First-principles data

When V substituting for Sn in Ba3Sn2O7 in I4/mmm (1 in 4) is calculated with HSE06 hybrid DFT (remark: doubtful), the theoretical widest band gap in the vicinity of the Fermi level is 2.997 eV. We ran r2SCAN+rVV10 on Ni2Pt4VTa in C222 (remark: doubtful: it includes the strain energy of another functional's geometry) and found that its energy of mixing ΔE_mix (reference states: TaPt2Ni and VPt2Ni, both in space group I-4m2) is 0.381 meV atom⁻¹. We ran HISS on a (100) film of SrPd2Sb2 (about 14 Å thick, with Pt for the outermost Pd) and found that its work function Φ is 4.2 eV. When Pb2HfRuO6 in I4/m is calculated with MACE-MPA-0 (machine-learned potential) (remark: without LO-TO splitting), the highest Γ-point phonon frequency is 721 cm-1. We ran r2SCAN meta-GGA on Pb8S2Te5Se in P2/m (remark: doubtful) and found that its average electron effective mass is 0.15 m0. When NbSi4C5 in I-4m2 is calculated with DFT-LDA, the electronic density of states near the Fermi level (within about 0.4 eV) is 0.287 states/eV per atom. We ran DFT-LDA on a neutral S vacancy in Cs2Al2P2S in C2/m (35-atom cell, from the pure elements) (remark: doubtful: it includes the strain energy of another functional's geometry) and found that its ΔEf is 3.7 eV. When a (11-20) slab of WHfSi2C4 in P3m1 (8.0 Å thick) is calculated with HSE06 hybrid DFT (remark: doubtful: this k-mesh is coarse for a metal), the conduction band minimum below the vacuum level is 3.8 eV. When a (110) film of MnRhTe (about 11 Å thick (on the ordered crystal's own axes)) is calculated with DFT (PBEsol), the work function Φ is 4.4 eV. When the (100) surface of YFeSi in P4/nmm (12.0 Å film) is calculated with rev-vdW-DF2, the magnetic moment per atom is 0.2 μB/atom. We ran HSE06 hybrid DFT on Bi7Hf4Sb in I-42m and found that its theoretical VBM–CBM gap is 0.0 eV. We ran r2SCAN meta-GGA on the (010) surface of Nb3WMo2 in Cm (6.4 Å film) and found that its work function Φ is 4.1 eV.